PbGe4O9 in C2 was studied in r2SCAN shifted to the HSE06 gap + spin-orbit coupling, where its static refractive index n(0) equals 1.89, its ε∞ equals 3.57, its n(589 nm) equals 1.93, its long-wavelength birefringence equals 0.059, its double refraction for 589 nm light equals 0.064 and its Abbe coefficient equals 35. As measured, PbGe4O9 (otjisumeite) has a refractive index of 1.943 (single crystal, at 589 nm, greatest principal value).
Within r2SCAN shifted to the HSE06 gap, TlYIn2O6 in R3 is found to have a static refractive index n(0) of 2.09, an ε∞ of 4.38, a n(589 nm) of 2.18, a long-wavelength birefringence of 0.081, a double refraction for 589 nm light of 0.093 and an Abbe coefficient of 14.
Within r2SCAN+rVV10 shifted to the HSE06 gap, Ga2TeSe2 in Cc is found to have a static refractive index n(0) of 2.77, an ε∞ of 7.67, a n(589 nm) of 3.13, a long-wavelength birefringence of 0.073, a double refraction for 589 nm light of 0.157 and a photon energy at which the direct absorption coefficient reaches 1 μm⁻¹ of 2.04 eV.
Within r2SCAN+U shifted to the HSE06 gap, NaMn2AsO6 in R3 is found to have a static refractive index n(0) of 2.27, an ε∞ of 5.16, a n(589 nm) of 2.66, a long-wavelength birefringence of 0.112, a double refraction for 589 nm light of 0.195 and a photon energy at which the direct absorption coefficient reaches 1 μm⁻¹ of 2.29 eV.
Within r2SCAN shifted to the HSE06 gap, cubic lanthanum trihydride is found to have a static refractive index n(0) of 3.04, an ε∞ of 9.22, a n(589 nm) of 3.26, a photon energy at which the direct absorption coefficient reaches 1 μm⁻¹ of 0.77 eV, a computed optical absorption onset relative to Eg of 0.51 eV and a photon energy at which the direct absorption coefficient reaches 10 μm⁻¹ of 1.96 eV.
Within r2SCAN shifted to the HSE06 gap, Ca2BiTaO6 in Cmc21 is found to have a static refractive index n(0) of 1.96, an ε∞ of 3.86, a n(589 nm) of 2.01, a long-wavelength birefringence of 0.086, a double refraction for 589 nm light of 0.095 and an Abbe coefficient of 31.
Within r2SCAN+rVV10 shifted to the HSE06 gap, MgCl2·12H2O in P21/c is found to have a static refractive index n(0) of 1.42, an ε∞ of 2.03, a n(589 nm) of 1.43, a long-wavelength birefringence of 0.006, a double refraction for 589 nm light of 0.006 and an Abbe coefficient of 67.
Cu3TaTe2Se2 in Cmm2 was studied in r2SCAN+rVV10 shifted to the HSE06 gap, where its static refractive index n(0) equals 2.86, its ε∞ equals 8.20, its n(589 nm) equals 3.26, its long-wavelength birefringence equals 0.120, its double refraction for 589 nm light equals 0.186 and its photon energy at which the direct absorption coefficient reaches 1 μm⁻¹ equals 2.52 eV.
Within r2SCAN+rVV10 shifted to the HSE06 gap, HgH2F5 in P1 is found to have a static refractive index n(0) of 1.73, an ε∞ of 2.98, a n(589 nm) of 1.88, a long-wavelength birefringence of 0.423, a double refraction for 589 nm light of 0.561 and a photon energy at which the direct absorption coefficient reaches 1 μm⁻¹ of 2.33 eV.
WO(PO4) in Pna21 was studied in r2SCAN+U shifted to the HSE06 gap, where its static refractive index n(0) equals 2.09, its ε∞ equals 4.36, its n(589 nm) equals 2.75, its long-wavelength birefringence equals 0.210, its double refraction for 589 nm light equals 0.643 and its photon energy at which the direct absorption coefficient reaches 1 μm⁻¹ equals 1.88 eV.
AgPb5Br12 in C2/m was studied in r2SCAN+rVV10 shifted to the HSE06 gap, where its static refractive index n(0) equals 2.29, its ε∞ equals 5.24, its n(589 nm) equals 2.37, its long-wavelength birefringence equals 0.199, its double refraction for 589 nm light equals 0.271 and its photon energy at which the direct absorption coefficient reaches 1 μm⁻¹ equals 1.02 eV.
RbCeF4 in Pnma was studied in r2SCAN+U shifted to the HSE06 gap, where its static refractive index n(0) equals 1.51, its ε∞ equals 2.27, its n(589 nm) equals 1.51, its long-wavelength birefringence equals 0.012, its double refraction for 589 nm light equals 0.012 and its Abbe coefficient equals 100.
TlSrIO6 in P312 was studied in r2SCAN shifted to the HSE06 gap, where its static refractive index n(0) equals 1.87, its ε∞ equals 3.51, its n(589 nm) equals 1.92, its long-wavelength birefringence equals 0.089, its double refraction for 589 nm light equals 0.097 and its Abbe coefficient equals 29.
CaVF4 in I41md was studied in r2SCAN+U shifted to the HSE06 gap, where its static refractive index n(0) equals 1.48, its ε∞ equals 2.19, its n(589 nm) equals 1.49, its long-wavelength birefringence equals 0.022, its double refraction for 589 nm light equals 0.022 and its Abbe coefficient equals 68.
Within r2SCAN shifted to the HSE06 gap + spin-orbit coupling, TlAgB2Br8 in R-3 is found to have a static refractive index n(0) of 2.01, an ε∞ of 4.04, a n(589 nm) of 2.07, a long-wavelength birefringence of 0.007, a double refraction for 589 nm light of 0.008 and an Abbe coefficient of 27.
Within r2SCAN shifted to the HSE06 gap, Rb2WO4 (rubidium tungstate) in C2/m is found to have a static refractive index n(0) of 1.70, an ε∞ of 2.88, a n(589 nm) of 1.72, a long-wavelength birefringence of 0.014, a double refraction for 589 nm light of 0.014 and an Abbe coefficient of 44.
Within r2SCAN+rVV10 shifted to the HSE06 gap, Sr2YPaAs4 in P2/m is found to have a static refractive index n(0) of 3.48, an ε∞ of 12.1, a n(589 nm) of 3.70, a long-wavelength birefringence of 0.283, a double refraction for 589 nm light of 0.846 and a photon energy at which the direct absorption coefficient reaches 1 μm⁻¹ of 0.89 eV.
In2VBr5 in Fmm2 was studied in r2SCAN+U+rVV10 shifted to the HSE06 gap, where its static refractive index n(0) equals 2.07, its ε∞ equals 4.28, its n(589 nm) equals 2.19, its long-wavelength birefringence equals 0.059, its double refraction for 589 nm light equals 0.073 and its photon energy at which the direct absorption coefficient reaches 1 μm⁻¹ equals 2.35 eV.
Within r2SCAN+U shifted to the HSE06 gap, CsZnMoF6 in Imma is found to have a static refractive index n(0) of 1.55, an ε∞ of 2.40, a n(589 nm) of 1.56, a long-wavelength birefringence of 0.018, a double refraction for 589 nm light of 0.018 and an Abbe coefficient of 58.
Na3LaPu2Se6 in C2/m was studied in r2SCAN+rVV10 shifted to the HSE06 gap, where its static refractive index n(0) equals 2.30, its ε∞ equals 5.31, its n(589 nm) equals 2.46, its long-wavelength birefringence equals 0.202, its double refraction for 589 nm light equals 0.294 and its photon energy at which the direct absorption coefficient reaches 1 μm⁻¹ equals 2.49 eV.
C10H10Cl2N2 in P-1 was studied in r2SCAN+rVV10 shifted to the HSE06 gap, where its static refractive index n(0) equals 1.76, its ε∞ equals 3.11, its n(589 nm) equals 1.81, its long-wavelength birefringence equals 0.421, its double refraction for 589 nm light equals 0.482 and its Abbe coefficient equals 22.
LaRuSbO6 in P312 was studied in r2SCAN shifted to the HSE06 gap, where its static refractive index n(0) equals 2.23, its ε∞ equals 4.95, its n(589 nm) equals 2.25, its long-wavelength birefringence equals 0.299, its double refraction for 589 nm light equals 0.285 and its photon energy at which the direct absorption coefficient reaches 1 μm⁻¹ equals 1.81 eV.
CaCl2-type calcium bromide was studied in r2SCAN+rVV10 shifted to the HSE06 gap, where its static refractive index n(0) equals 1.76, its ε∞ equals 3.11, its n(589 nm) equals 1.79, its long-wavelength birefringence equals 0.022, its double refraction for 589 nm light equals 0.023 and its Abbe coefficient equals 36.
HoYNBr3 in C2/m was studied in r2SCAN+rVV10 shifted to the HSE06 gap, where its static refractive index n(0) equals 2.07, its ε∞ equals 4.27, its n(589 nm) equals 2.13, its long-wavelength birefringence equals 0.062, its double refraction for 589 nm light equals 0.072 and its Abbe coefficient equals 23.